Calculated properties

Within DFT-r2SCAN, Fe5Si (P-3m1) is found to have a formation energy from the elements of -0.16 eV per atom.
Be3HgO4 (P2_1, No. 4) was studied in r2SCAN+rVV10, where its formation energy from the elements equals -2.29 eV per atom.
The (001) surface of LiZnIn3Bi4 (P-42m) was studied in r2SCAN+rVV10, where its surface formation energy equals 0.48 J/m².
SiTi2Zn3 (C2/c, No. 15) was studied in DFT-r2SCAN (remark: the magnetic order is undecided), where its maximum atomic magnetic moment μ_max equals 0.07 Bohr magnetons, its magnetisation μ_0M equals 0.02 T, its unsigned degree of spin polarisation at E_F equals 21 % and its energy advantage of parallel spin alignment over the best alternative arrangement equals 1 meV per magnetic atom.
Cu2NaO2 (C2/m, No. 12) was studied in r2SCAN+U, where its bulk modulus B_0 equals 74 GPa.
A (010) slab of CaMn2NaO12Y2Zr2 (Cc, No. 9) was studied in DFT-r2SCAN, where its ionisation energy equals 5.17 eV.
Within r2SCAN+rVV10, OSeSi (Cmc2_1, No. 36) (nonmagnetic calculation) is found to have a theoretical E_g of 3.46 eV.
Ga2O2Ti (C222_1, No. 20) was studied in DFT-r2SCAN (remark: the magnetic order is undecided), where its net spin moment equals 0.10 μ_B/atom.
Within DFT-r2SCAN, SrGeO2 (P21/m) is found to have a V/N of 18.2 A^3/atom.
Within the RPA on formation and cohesion (on r2SCAN's orbitals), Nb2SiSn2Zr3 (Cmcm, No. 63) is found to have an E_coh (RPA) of 6.00 eV per atom.
Within r2SCAN+rVV10, AgInTe4Zr (P4_122, No. 91) is found to have a calculated density of 6.20 g cm⁻³, a formation energy with respect to competing phases of 75 meV atom⁻¹ and a cohesive energy E_c of 3.68 eV per atom.
Al6CrFeHf3Zr (P3m1, No. 156) (double counting: fixed, bands: pbesol, kelvin: 600) was studied in PBEsol+DMFT at 600 K with a fixed double counting, paramagnetic, where its gap in the paramagnetic DMFT spectral function equals 0.0 eV, its ratio of the DMFT effective mass to the band mass equals 2.24, its DMFT Sommerfeld coefficient per mole of formula units equals 44.8 mJ/(mol K²), its long-time μ_loc (DMFT) equals 1.90 Bohr magnetons and its instantaneous local moment (DFT+DMFT) equals 2.76 Bohr magnetons.